Formula & Symmetry & System & Theory & Remark & V/N [Å³ per atom] \\
\hline
Ti$_{5}$Co$_{4}$Al intermetallic & P4/mmm & biaxial ε$_{∥}$ = -2%, (110) plane & EAM (force field) & doubtful: it relaxed to a cell whose proportions differ from the given one's by over 8% & 14.5 \\
Al8AsPS4 & Amm2 & - & MACE-MPA-0 (machine-learned potential) & - & 21.1 \\
Zr8Ir5RhFe2 & Cm & - & r2SCAN & - & 17.8 \\
TaRuCo2 & P4/mmm & +2.4% uniaxial strain along [100] & BEEF-vdW & - & 13.2 \\